Simulation summary

## amorphous InGaZnO4 of low density (5.24 g/cm³), O atom (of a hydroxyl; neighbours In at 2.14 Å (which has 6 O), In at 2.17 Å (5 O); H at 0.967 Å; 0.97 Å from the defect) at interstitial H (charge +1; as a hydroxyl; nearest metals In at 2.6 Å, In at 2.7 Å, Ga at 3.0 Å, Ga at 3.1 Å and Zn at 3.1 Å)
HSE06 on r2SCAN geometries results
remark: such values missed their lab check; a learned potential made the glass
¹⁷O NMR quadrupolar coupling parameter C_Q: -7.13 MHz
asymmetry parameter of the nuclear quadrupole interaction: 0.20